Crystal & Symmetry & Method & Remark & Result \\
\hline
Li3AlH6 & R-3 & DD-RSH-CAM & - & computed band gap 6.03 eV \\
LaCo$_2$PtAl$_5$ & I4mm, No. 107 & r2SCAN meta-GGA & - & shear modulus 68 GPa; Young's modulus 171 GPa \\
NaScO2 & P63/mmc & r2SCAN meta-GGA & - & formation energy -2.90 eV/atom \\
K$_2$NaPrAs$_2$ & P$\bar{4}$m2, No. 115 & HSE06 hybrid DFT & 4f levels left out & computed least direct gap 1.93 eV \\